formula  space group  system  functional  remark  result
CsCl-type YRh  -  (110) surface, t_film = 4.8 Å  rev-vdW-DF2  -  density of states N(E) averaged over approximately EF ± 0.2 eV 0.557 states/eV per atom
orthorhombic TiSiGe  F222, no. 22  -  GGA-PBEsol  -  density of states N(E) averaged over approximately EF ± 0.2 eV 0.364 states/eV per atom
CuO (cupric oxide)  -  (101)-oriented film, slab thickness of about 8 Å  AM05  -  density of states N(E) averaged over approximately EF ± 0.2 eV 0.700 states/eV per atom
trigonal VGaSb  P3_112, no. 151  (0001) surface, t_film = 11.6 Å  GGA-PBEsol  -  density of states N(E) averaged over approximately EF ± 0.2 eV 0.810 states/eV per atom; spin polarization near EF 3.65 %; largest local magnetic moment (spin contribution) 1.814 μ_B
SnCu  -  (10-10) film, about 7 Å thick  MS2  doubtful  density of states N(E) averaged over approximately EF ± 0.2 eV 0.468 states/eV per atom
tetragonal ordered Hf0.5Zr0.5N  P4/mmm, no. 123  (110) surface, t_film = 9.0 Å  GGA-PBEsol  -  density of states N(E) averaged over approximately EF ± 0.2 eV 0.407 states/eV per atom
HfTiN2  Pmmn  (001) surface, 5.3 Å film  GGA-PBE  -  density of states N(E) averaged over approximately EF ± 0.2 eV 0.409 states/eV per atom
NiAs-type VP  P63/mmc  -  GGA-PBE  -  density of states N(E) averaged over approximately EF ± 0.2 eV 0.600 states/eV per atom